DFT results

r²SCAN predicts that LaRhGe3 in I4mm has a formation energy from the elements of -0.80 eV/atom.

r²SCAN gives FeTi3S6 in P-31c a formation energy from the elements of -1.34 eV/atom.

r²SCAN+U predicts that CuMg9O10 in C2/m has a formation energy from the elements of -2.80 eV/atom.

r²SCAN gives half-Heusler MnCoSb (spin-paired calculation) a formation energy from the elements of 0.55 eV/atom.